Compound, Space group, Case, Functional, Remark, E_form [eV]
InGaAl2O6, R3, "neutral Al vacancy (site 1 of 2), 40-atom cell, from the pure elements", DFT-LDA, doubtful: it includes the strain energy of another functional's geometry, 12.2
CsRbH2, "R-3m, #166", "neutral antisite Rb on the Cs sublattice, 28-atom supercell, referenced to the pure elements", DFT-LDA, -, 0.1
Ga8Se5S3, P3m1, "neutral Cu interstitial, 48-atom cell, from the pure elements", vdW-DF-cx, doubtful: it includes the strain energy of another functional's geometry, 1.9
HfMoN2, "P3, #143", "neutral antisite Mo on the Hf sublattice (6-fold site), 36-atom supercell, referenced to the pure elements", vdW-DF, doubtful: it includes the strain energy of another functional's geometry, 3.2
Al4As3Sb, "Cm, #8", "neutral Al vacancy defect (site 4 of 4), 32-atom supercell, +1.2% in-plane biaxial strain, (10-10)-oriented in the ordered crystal's frame, pure-element reservoirs", MACE-MPA-0 (machine-learned potential), -, 2.4
BeCd4Zn3Te8, Pm, "neutral Zn-on-Cd antisite (site 2 of 4), 32-atom cell, from the pure elements", DFT-LDA, -, -0.1
Rb2CaZnF6, P4/mmm, "neutral F vacancy (next to 1 Zn), 30-atom cell, from the pure elements", DFT (PBEsol), -, 5.6
Se5S, "C2, #5", "neutral antisite S on the Se sublattice (site 2 of 3), Se-rich environment, 36 atoms per supercell", revPBE+D3(BJ), doubtful: it includes the strain energy of another functional's geometry, 0.0